First-principles data

r2SCAN run on CaLaY2 (space group R3m) finished: wavelength of the dip in reflectivity = 610 nm, reflectance at the dip = 56 %
r2SCAN run on La4Au2O (space group Cmce) finished: CIE L* = 80, a* = -2, CIE b* = 9, C* value in CIELAB color space = 9
r2SCAN+rVV10 run on TlAg2SnCl8 (space group P-1) finished: ΔE_f = -0.94 eV per atom
r2SCAN run on W3NiB3 (space group Cmcm) finished: single-crystal elastic constant C44 = 215 GPa, single-crystal elastic constant C55 = 244 GPa, single-crystal elastic constant C66 = 254 GPa
r2SCAN run on Sr2Pt2Cd (space group Immm) finished: nearest-neighbour Pt–Pt distance = 2.71 Å, shortest Pt–Cd distance = 2.80 Å, shortest Sr–Pt distance = 3.19 Å
r2SCAN run on V2WMo2 (space group R-3m) finished: volume per atom = 14.7 Å^3/atom
r2SCAN run on Ba2Al3Si (space group Pmm2) finished: shear modulus of elasticity = 34.6 GPa, Young's modulus = 82.5 GPa, Poisson ratio (ν) = 0.19, D_calc = 3.56 g/cc, B = 43.6 GPa, universal elastic anisotropy index = 0.16
r2SCAN run on Ti6Mn5In (space group Immm) finished: ρλ along the worst axis = 15.6 ×10⁻¹⁶ Ω m², transport spin polarization = 57 %
r2SCAN run on BaPd2Al9 (space group P6/mmm) finished: DOS at E_F = 0.32 per eV per atom
r2SCAN+rVV10 run on C10H14MnO9 (space group P-1) finished: shear modulus of elasticity = 12.9 GPa, Young's modulus = 33.2 GPa, Poisson ratio (ν) = 0.29, D_calc = 1.90 g/cc, B = 21.4 GPa, universal elastic anisotropy index = 3.5
r2SCAN run on Rh3Pt8Cu2 (space group P-1) finished: plasma energy = 3.51 eV, root-mean-square Fermi velocity = 2.21 ×10⁵ m/s, figure of merit ρ_0λ = 9.92 ×10⁻¹⁶ Ω m², lowest Drude plasma frequency = 3.16 eV, largest principal plasma frequency = 3.81 eV, ρ × λ (best axis) = 8.79 ×10⁻¹⁶ Ω m²
r2SCAN run on BaPt3Au2 (space group P6/mmm) finished: DOS at E_F = 0.61 per eV per atom
r2SCAN run on Sr2AuSn (space group P4/mmm) finished: avg. Bader vol. (Sr) = 20.4 Å^3, avg. Bader vol. (Au) = 38.0 Å^3, avg. Bader vol. (Sn) = 43.5 Å^3
r2SCAN+rVV10 run on Fr2AmBr4 (space group I4/mmm) finished: m_h (∥ ab) = 2.2 m_0
r2SCAN run on Sr3Rh3Ga8 (space group Immm) finished: unscreened Drude plasma energy = 3.13 eV, minimum unscreened plasma energy over polarizations = 2.83 eV, lowest plasmon energy = 13.28 eV, plasmonic figure of merit −ε′/ε″ at 633 nm = 0.10, percentage of solar radiation absorbed by an opaque slab = 41 %, VLT (10 nm film) = 26 %
r2SCAN+U run on SrCoF5 (space group C2/c) finished: EFG V_zz (Sr) = -2.36 ×10²¹ V/m², quadrupole asymmetry parameter for strontium = 0.27, magnitude of e²qQ/h at the Sr site = 17.4 MHz, highest ν_NQR(Sr) = 2.88 MHz, EFG V_zz (Co) = 15.0 ×10²¹ V/m², quadrupole asymmetry parameter for cobalt = 0.39
r2SCAN run on La3Ni4In4 (space group Immm) finished: ΔE_f = -0.43 eV per atom
r2SCAN+rVV10 run on Cs3La2CeTe6 (space group C2/m) finished: energy offset ΔE to the next same-spin valence band = 0.83 eV, splitting between the highest spin-up and highest spin-down valence states = 0.79 eV
r2SCAN run on YMnSb3 (space group Pbcm) finished: J_s = 0.30 T, spin polarization at the Fermi level = 0.0 %
r2SCAN run on Sc6ReO12 (space group R-3) finished: CBM effective mass = 6.90 m_0
r2SCAN run on Rh2FeAl (space group P4/mmm) finished: ΔE_f = -0.71 eV per atom
r2SCAN run on Ba2Zn4SnSi3 (space group P4mm) finished: absorptive part of the interband relative permittivity at 0.5 eV = 18, absorptive part of the interband relative permittivity at 0.75 eV = 15, absorptive part of the interband relative permittivity at 1 eV = 13, absorptive part of the interband relative permittivity at 1.25 eV = 18, absorptive part of the interband relative permittivity at 1.5 eV = 19, absorptive part of the interband relative permittivity at 2 eV = 21
r2SCAN run on SrMg2CrN4 (space group Pmn2_1) finished: single-crystal elastic constant C44 = 30.3 GPa, single-crystal elastic constant C55 = 66.2 GPa, single-crystal elastic constant C66 = 67.2 GPa
r2SCAN run on TiTaMoRh (space group F-43m) finished: volume per atom = 15.6 Å^3/atom